Calculated properties

Calculations on CaZr<sub>4</sub>Ir<sub>5</sub> in P4/mmm with DFT-r2SCAN yield a mean Bader charge (Ca) of 1.34 e, a mean Bader charge (Zr) of 1.75 e and a mean Bader charge (Ir) of -1.67 e.